Computed values

r2SCAN run on Pu1 Ru1 (space group Pm-3m) (remark: doubtful) finished: calculated band gap = 0.0 eV
PBEsol+DMFT run on Fe2 O6 Pb1 Zr1 (space group R32) finished: largest lasting moment of a d shell in the paramagnet = 4.672 μB, largest instantaneous moment of a d shell = 4.702 μB
HSE06 run on Sc6AlSn (space group P4/mmm) finished: density of states within about 0.2 eV of the Fermi level = 1.333 states/eV per atom
PBEsol run on Ni1 Ta3 (space group Pm-3n) finished: density of states within about 0.2 eV of the Fermi level = 0.977 states/eV per atom
r2SCAN run on BaMg2AsBi (space group Cm), Cm order with 61% unlike pairs (remark: doubtful) finished: electron effective mass = 0.36 m_e
PBEsol run on TiCrIrZn (space group F-43m), -2% uniaxial strain along [001] finished: volume = 14 Å³/atom
PET-OMAD-S (machine-learned potential) run on Cu1 Pt2 Zn1 (space group Pmmm) finished: shear modulus (Hill average) = 63.41 GPa, Young's modulus (Hill average) = 171.6 GPa, energy relative to the I4/mmm structure = 10.51 meV/atom, Poisson's ratio (Hill average) = 0.353, longitudinal speed of sound in a polycrystal = 4.193 km/s, transverse speed of sound in a polycrystal = 1.999 km/s
HSE06+D3 run on Br3 Ge1 (space group R-3) finished: calculated band gap = 3.9 eV
WC run on rutile-type PdF2 (space group P42/mnm) finished: lowest optical phonon at the zone centre (negative if imaginary) = 60.92 cm⁻¹
PBEsol run on Cr8 Ru1 (space group I4/mmm) finished: volume = 11 Å³/atom
r2SCAN run on Ac1 As2 Li3 (space group P-3m1) finished: hole mass (harmonic mean over directions) = 0.388 m_e
r²SCAN-L run on Al4 As1 Ga3 P6 (space group R3m) (remark: doubtful: it includes the strain energy of another functional's geometry) finished: formation energy = -0.6 eV/atom
r²SCAN+SOC run on IrNi (space group Pm-3m) finished: density of states within about 0.2 eV of the Fermi level = 1.092 states/eV per atom
HSE06 run on PX-phase PbTiO3, at 15 gigapascals finished: calculated smallest direct gap = 2.780 eV
HSE06 run on As1 Cd3 Cl3 (space group Pm) finished: calculated band gap = 1.6 eV
r2SCAN run on Ca2BiI (space group P4/mmm) (remark: without LO-TO splitting) finished: highest zone-center phonon = 178 cm-1
PBEsol+SOC run on Au1 Gd1 O1 Se1 (space group P4/nmm) (remark: doubtful: the gap is so narrow that the bands may be inverted) finished: hole mass (harmonic mean over directions) = 0.204 m_e
SevenNet-l3i5 (machine-learned potential) run on Co1 Ga1 Ni2 (space group P4/mmm), (001) biaxial strain, ε = -1% finished: volume = 11 Å³/atom
r2SCAN run on TiSeS4 (space group P2/m), -3.6% biaxial strain in the (100) plane, other dimensions held finished: median energy of the optical transitions = 2.536 eV
evGW@r²SCAN run on Ga5N2P2As (space group Imm2) finished: calculated band gap = 1.6 eV
GW (G0W0 from r²SCAN) run on C10H6Cl2N2S2 (space group P-1), at 1 gigapascals finished: calculated band gap = 4.2 eV
PET-MAD-S 1.6 (machine-learned potential) run on Ba2 Bi1 O6 Ta1 (space group C2/m), under uniaxial strain of +0.75% in the [001] direction finished: volume = 16 Å³/atom
PET-MAD-S 1.6 (machine-learned potential) run on Ir1 Rh1 Sc3 Sn1 (space group I4/mmm) finished: formation energy = -0.9 eV/atom
r2SCAN run on B2 C1 Ni2 Y1 (space group I4/mmm) finished: calculated band gap = 0.0 eV [observed: band gap 0 eV (a metal, no gap)]
vdW-DF2 run on Br1 O1 Y1 (space group P4/nmm), lattice fixed to that of SbOBr finished: electron effective mass = 0.55 m_e
r²SCAN+rVV10 run on H8 N2 S2 Sn4 (space group C2/c) finished: hole mass (harmonic mean over directions) = 2.451 m_e
BEEF-vdW run on Co2 Ta1 Y2 (space group Immm) finished: formation energy = -0.2 eV/atom
EV93 run on Nb1 Pt2 Se4 Te2 (space group Cm), under uniaxial strain of -0.5% in the [010] direction finished: calculated band gap = 0.0 eV
r²SCAN+rVV10 run on Mo2TiTe6 (space group C2/m) finished: density of states within about 0.2 eV of the Fermi level = 0.340 states/eV per atom
SevenNet-0 (machine-learned potential) run on Au1 Ba1 La1 Te3 (space group Cmcm) finished: lowest optical phonon at the zone centre (negative if imaginary) = 19.05 cm⁻¹
optB88-vdW run on C1 Hf4 N1 Si2 (space group P-3m1) finished: formation energy = -1.0 eV/atom
LDA run on SnS2, sheet finished: electron affinity = 5.4 eV